Calculated properties

r2SCAN meta-GGA predicts that the (0001) surface plane of CaCu5-type Pt₅Nd (terminated by NdPt₂ over 3 Pt and, on the other side, terminated by 3 Pt over NdPt₂) has an averaged surface energy E_surf of 1.88 J/m2 and a mean tensile surface stress τ (in-plane average) of 2.2 N/m.

r2SCAN meta-GGA predicts that the (101) surface plane of AgBa in Pnma (terminated by Ba over Ba and Ag) has an E_surf of 0.5 J/m2.

r2SCAN meta-GGA predicts that the (100) surface plane of half-Heusler SnAuMg (terminated by half a layer of Au over MgSn) has a work function of 4.3 eV.

r²SCAN+rVV10 with HSE06 band edges predicts that the V_{Se} defect in ordered W₀.₅Mo₀.₅Se₂ in P6̄m2 (Wyckoff 2i, x = 2/3, y = 1/3, z = 0.37) has a N_unpaired (q = 0) of 0.00 and a N_unpaired (q = -1) of 1.

r2SCAN meta-GGA predicts that the (101) surface plane of SnTaHf in I4/mmm (terminated by Hf over Ta) has a work function of 3.9 eV.

r²SCAN+rVV10 gives BiSe₂ in C2/m an E_exf of 35.7 meV Å⁻², an E_exfoliation of 182 meV/atom and a monolayer IP of 4.69 eV.

r2SCAN meta-GGA predicts that the (101) surface plane of Cu₃Y₅ in P4/mmm (terminated by Cu over Cu and Cu) has a work function of 4.0 eV.

r²SCAN+rVV10 gives the (011̄2) surface plane of MnPSe₃ in R3̄ (terminated by P over 2 Se) a sphere-integrated magnetisation of the outermost manganese atoms of 3.70 μ_B.